compound, symmetry, method, result
MgCdZnO3, R3m, GGA-PBEsol, second-order elastic constant C33 187.6 GPa; second-order elastic constant C44 20.79 GPa; polycrystalline Poisson's ratio ν (Hill average) 0.390; isotropic aggregate V_P 5.440 km s⁻¹; polycrystalline shear wave velocity 2.311 km s⁻¹; elastic-constant Debye temperature T_D 329.4 K
Sr2Cu2GeSi, P4mm, GGA-PBEsol, second-order elastic constant C33 52.27 GPa; second-order elastic constant C44 31.63 GPa; direction-averaged ω_p 4.008 eV; free-carrier plasma energy in the ab plane 4.752 eV; c-axis Drude plasma frequency 1.739 eV; mean ρ_0 × λ over crystal directions 16.64 10⁻¹⁶ Ω m²
Ti2TaWN4, I4/mmm, GGA-PBEsol, second-order elastic constant C33 767.3 GPa; second-order elastic constant C44 101.3 GPa; polycrystalline Poisson's ratio ν (Hill average) 0.297; isotropic aggregate V_P 7.105 km s⁻¹; polycrystalline shear wave velocity 3.819 km s⁻¹; elastic-constant Debye temperature T_D 593.8 K
Ni2LaBaAs2, "P-3m1, trigonal", GGA-PBEsol, second-order elastic constant C33 122.6 GPa; second-order elastic constant C44 38.70 GPa; direction-averaged ω_p 3.191 eV; free-carrier plasma energy in the ab plane 3.868 eV; mean ρ_0 × λ over crystal directions 24.10 10⁻¹⁶ Ω m²; in-plane ρ_0 × λ (⊥ c) 16.46 10⁻¹⁶ Ω m²
Zr4RuRh, P4/mmm, GGA-PBEsol, second-order elastic constant C33 202.7 GPa; second-order elastic constant C44 66.88 GPa; direction-averaged ω_p 3.946 eV; free-carrier plasma energy in the ab plane 4.386 eV; c-axis Drude plasma frequency 2.871 eV; mean ρ_0 × λ over crystal directions 13.01 10⁻¹⁶ Ω m²
NaPtPS4, I4/mcm, GGA-PBEsol, second-order elastic constant C33 159.4 GPa; second-order elastic constant C44 8.27 GPa; frequency of the highest optical mode at Γ in the computed cell 571.5 cm^-1; polycrystalline Poisson's ratio ν (Hill average) 0.262; isotropic aggregate V_P 3.268 km s⁻¹; polycrystalline shear wave velocity 1.856 km s⁻¹
RhNaRb2Br6, "P-3m1, trigonal", GGA-PBEsol, second-order elastic constant C33 16.54 GPa; second-order elastic constant C44 2.94 GPa; polycrystalline Poisson's ratio ν (Hill average) 0.255; isotropic aggregate V_P 2.053 km s⁻¹; polycrystalline shear wave velocity 1.177 km s⁻¹; elastic-constant Debye temperature T_D 121.9 K
SnHfTe4, "P3m1, trigonal", HSE06+D3(BJ), second-order elastic constant C33 44.05 GPa; second-order elastic constant C44 12.32 GPa; polycrystalline Poisson's ratio ν (Hill average) 0.268
Sc2TiSiC, P4/mmm, GGA-PBEsol, second-order elastic constant C33 326.0 GPa; second-order elastic constant C44 84.29 GPa; polycrystalline Poisson's ratio ν (Hill average) 0.208; isotropic aggregate V_P 8.273 km s⁻¹; polycrystalline shear wave velocity 5.024 km s⁻¹; elastic-constant Debye temperature T_D 660.5 K
ZrHf3S2, "P-3m1, trigonal", GGA-PBEsol, second-order elastic constant C33 215.6 GPa; second-order elastic constant C44 92.27 GPa; frequency of the highest optical mode at Γ in the computed cell 384.7 cm^-1; mixing energy relative to Zr2S and Hf2S in the P-3m1 structure 1.268 meV atom⁻¹; polycrystalline Poisson's ratio ν (Hill average) 0.323; isotropic aggregate V_P 4.639 km s⁻¹
AlRh3Y2, "R-3m, rhombohedral", GGA-PBEsol, second-order elastic constant C33 247.0 GPa; second-order elastic constant C44 30.79 GPa; direction-averaged ω_p 4.060 eV; free-carrier plasma energy in the ab plane 3.332 eV; c-axis Drude plasma frequency 5.220 eV; mean ρ_0 × λ over crystal directions 15.92 10⁻¹⁶ Ω m²
Sc3Ni2Hg, P4/mmm, GGA-PBEsol, second-order elastic constant C33 142.7 GPa; second-order elastic constant C44 53.97 GPa; polycrystalline Poisson's ratio ν (Hill average) 0.314; isotropic aggregate V_P 4.755 km s⁻¹; polycrystalline shear wave velocity 2.476 km s⁻¹; elastic-constant Debye temperature T_D 320.5 K
magnesium sulfate, "I4_1/amd, tetragonal", r2SCAN meta-GGA, second-order elastic constant C33 277.0 GPa; second-order elastic constant C44 60.44 GPa; polycrystalline Poisson's ratio ν (Hill average) 0.281; isotropic aggregate V_P 7.278 km s⁻¹; polycrystalline shear wave velocity 4.016 km s⁻¹; elastic-constant Debye temperature T_D 617.3 K
Zn4AuZr, "P6/mmm, hexagonal", GGA-PBEsol, second-order elastic constant C33 187.2 GPa; second-order elastic constant C44 37.19 GPa; direction-averaged ω_p 5.245 eV; free-carrier plasma energy in the ab plane 4.671 eV; c-axis Drude plasma frequency 6.238 eV; mean ρ_0 × λ over crystal directions 11.95 10⁻¹⁶ Ω m²
AlPt2Mo4Nb, "P-4m2, tetragonal", GGA-PBEsol, second-order elastic constant C33 421.9 GPa; second-order elastic constant C44 59.39 GPa; polycrystalline Poisson's ratio ν (Hill average) 0.346; isotropic aggregate V_P 5.520 km s⁻¹; polycrystalline shear wave velocity 2.677 km s⁻¹; elastic-constant Debye temperature T_D 359.9 K
HfNb2Ti3N6, P312, GGA-PBEsol, second-order elastic constant C33 624.2 GPa; second-order elastic constant C44 169.9 GPa; polycrystalline Poisson's ratio ν (Hill average) 0.245; isotropic aggregate V_P 8.148 km s⁻¹; polycrystalline shear wave velocity 4.735 km s⁻¹; elastic-constant Debye temperature T_D 717.0 K
AgPbTeF, P4/nmm, GGA-PBEsol, second-order elastic constant C33 65.09 GPa; second-order elastic constant C44 26.23 GPa; polycrystalline Poisson's ratio ν (Hill average) 0.336; isotropic aggregate V_P 3.168 km s⁻¹; polycrystalline shear wave velocity 1.574 km s⁻¹; elastic-constant Debye temperature T_D 188.3 K
CdZnGe2Bi4, "I-4, tetragonal", DFT-LDA, second-order elastic constant C33 60.79 GPa; second-order elastic constant C44 23.92 GPa; polycrystalline Poisson's ratio ν (Hill average) 0.323; isotropic aggregate V_P 3.020 km s⁻¹; polycrystalline shear wave velocity 1.546 km s⁻¹; elastic-constant Debye temperature T_D 163.2 K
NaReCl6, R-3, GGA-PBEsol, second-order elastic constant C33 29.26 GPa; second-order elastic constant C44 4.32 GPa; highest spin moment of any atom 1.254 μ_B; polycrystalline Poisson's ratio ν (Hill average) 0.304; isotropic aggregate V_P 1.776 km s⁻¹; polycrystalline shear wave velocity 0.943 km s⁻¹
Mo4TaCN4, "P3m1, trigonal", GGA-PBEsol, second-order elastic constant C33 809.5 GPa; second-order elastic constant C44 171.4 GPa; polycrystalline Poisson's ratio ν (Hill average) 0.258; isotropic aggregate V_P 7.970 km s⁻¹; polycrystalline shear wave velocity 4.551 km s⁻¹; elastic-constant Debye temperature T_D 696.6 K
BaAl2AgSi, I4mm, GGA-PBEsol, second-order elastic constant C33 104.7 GPa; second-order elastic constant C44 56.54 GPa; direction-averaged ω_p 3.545 eV; free-carrier plasma energy in the ab plane 4.197 eV; c-axis Drude plasma frequency 1.570 eV; mean ρ_0 × λ over crystal directions 25.98 10⁻¹⁶ Ω m²
In4NP2Sb, P-4m2, GGA-PBEsol, second-order elastic constant C33 81.16 GPa; second-order elastic constant C44 32.22 GPa; polycrystalline Poisson's ratio ν (Hill average) 0.334; estimated Vickers hardness (empirical correlation) 3.860 GPa; isotropic aggregate V_P 4.285 km s⁻¹; polycrystalline shear wave velocity 2.139 km s⁻¹
AlInY4, "P-6m2, hexagonal", HSE06 hybrid DFT, second-order elastic constant C33 100.8 GPa; second-order elastic constant C44 41.04 GPa; polycrystalline Poisson's ratio ν (Hill average) 0.302; isotropic aggregate V_P 4.300 km s⁻¹; polycrystalline shear wave velocity 2.289 km s⁻¹; elastic-constant Debye temperature T_D 251.8 K
digallium pentatelluride, "I4/m, tetragonal", r2SCAN meta-GGA, second-order elastic constant C33 65.54 GPa; second-order elastic constant C44 16.01 GPa; polycrystalline Poisson's ratio ν (Hill average) 0.139; isotropic aggregate V_P 2.752 km s⁻¹; polycrystalline shear wave velocity 1.782 km s⁻¹; elastic-constant Debye temperature T_D 181.9 K
Y2CaTe3, "P-3m1, trigonal", GGA-PBEsol, second-order elastic constant C33 77.96 GPa; second-order elastic constant C44 46.36 GPa; direction-averaged ω_p 3.249 eV; free-carrier plasma energy in the ab plane 3.775 eV; c-axis Drude plasma frequency 1.784 eV; mean ρ_0 × λ over crystal directions 27.06 10⁻¹⁶ Ω m²
Cu2Pt3, "R-3m, rhombohedral", GGA-PBEsol, second-order elastic constant C33 355.6 GPa; second-order elastic constant C44 56.76 GPa; polycrystalline Poisson's ratio ν (Hill average) 0.342; isotropic aggregate V_P 4.542 km s⁻¹; polycrystalline shear wave velocity 2.226 km s⁻¹; elastic-constant Debye temperature T_D 310.8 K
Li6AsBi, P-6m2, GGA-PBEsol, second-order elastic constant C33 80.39 GPa; second-order elastic constant C44 16.75 GPa; polycrystalline Poisson's ratio ν (Hill average) 0.184; isotropic aggregate V_P 4.115 km s⁻¹; polycrystalline shear wave velocity 2.561 km s⁻¹; elastic-constant Debye temperature T_D 319.8 K
eta-Ti3N2, R-3m, GGA-PBEsol, second-order elastic constant C33 462.9 GPa; second-order elastic constant C44 7.98 GPa; polycrystalline Poisson's ratio ν (Hill average) 0.389
GaZn2Y3, "P4/mmm, tetragonal", HSE06 hybrid DFT, second-order elastic constant C33 94.53 GPa; second-order elastic constant C44 57.88 GPa; polycrystalline Poisson's ratio ν (Hill average) 0.238; isotropic aggregate V_P 4.557 km s⁻¹; polycrystalline shear wave velocity 2.671 km s⁻¹; elastic-constant Debye temperature T_D 309.9 K
Rh2SrB2N, "I4/mmm, tetragonal", HSE06 hybrid DFT, second-order elastic constant C33 356.4 GPa; second-order elastic constant C44 77.40 GPa; polycrystalline Poisson's ratio ν (Hill average) 0.331; isotropic aggregate V_P 6.229 km s⁻¹; polycrystalline shear wave velocity 3.129 km s⁻¹; elastic-constant Debye temperature T_D 451.3 K
PdRuZr4, "P4/mmm, tetragonal", GGA-PBEsol, second-order elastic constant C33 173.8 GPa; second-order elastic constant C44 69.55 GPa; polycrystalline Poisson's ratio ν (Hill average) 0.317; isotropic aggregate V_P 5.131 km s⁻¹; polycrystalline shear wave velocity 2.655 km s⁻¹; elastic-constant Debye temperature T_D 332.1 K
VTa2C2Si, "I4mm, tetragonal", GGA-PBEsol, second-order elastic constant C33 339.2 GPa; second-order elastic constant C44 75.07 GPa; direction-averaged ω_p 2.878 eV; free-carrier plasma energy in the ab plane 3.470 eV; c-axis Drude plasma frequency 0.875 eV; mean ρ_0 × λ over crystal directions 22.23 10⁻¹⁶ Ω m²